Calculated properties

* GaSb, under 4 GPa: RPBE+D3 hole mass (harmonic mean over directions) 0.089 m_e [observed: GaSb (F-43m) at ambient pressure: hole mass 0.39 m_e (300 K)]
* α-GeTe, -2.4% (0001) biaxial strain: r2SCAN energy relative to the unstrained cell 9.685 meV/atom, mean in-plane stress, positive in tension -2.300 GPa